Calculated properties

At the DFT (r2SCAN) level, the Cu$_\text{Zn}$-Li$_\text{i}$ associate in zinc oxide (q = 0, point group Cs) shows an average distance between the defect Li atom and 2 neighboring O atoms of 1.854 Å and a net μ$_{spin}$ of 0 Bohr magnetons.